First-principles data

CsCl-type SiRu in Pm-3m, +0.8% biaxial strain in the (001) plane
functional: AM05+SOC
V/N: 12.4 A^3/atom

AlPdAg2 in P3m1, #156, at 2.5 GPa
functional: PBEsol
V/N: 15.5 A^3/atom

Li6PBi in P-6m2, #187
functional: PBE+D3(BJ)
V/N: 16.6 A^3/atom

Al2InSb3 in P3m1, #156
functional: rVV10
V/N: 25.7 A^3/atom